Simulation summary

| compound | symmetry | system | functional | remark | result |
|---|---|---|---|---|---|
| SiO2 | I-42d | Pb substituting for Si, 1 in 16 | r2SCAN+rVV10 | - | substitutional energy 7.78 eV |
| PdRb2SSe | Cm | - | mBEEF | doubtful: it includes the strain energy of another functional's geometry | heat of formation -1.04 eV atom⁻¹ |
| Ni2PtMo(100) slab | I-4m2 | 3.6 Å slab | r²SCAN | - | E_vac − EF 5.10 eV |
| BaZnIn6 | P4/mmm | neutral H interstitial, 32-atom cell, from the pure elements | HSE06 | doubtful: it includes the strain energy of another functional's geometry | E_f 0.63 eV |
| LaYSeS | R3m | (11-20) surface, 4.0 Å film | PBEsol | - | DOS within ~0.2 eV of EF 0.999 states/eV per atom |
| SrGe2I6 | C2/m | two-dimensional crystal, number of layers: 1 | r2SCAN+rVV10 | - | computed minimum direct energy gap 2.773 eV |
| CoCrP | Pnma | - | PBEsol | - | heat of formation -0.66 eV atom⁻¹ |
| Y5Te | - | (110)-cut slab, about 13 Å thick, with lanthanum in place of the outermost yttrium | PBEsol | - | computed bandgap 0.00 eV |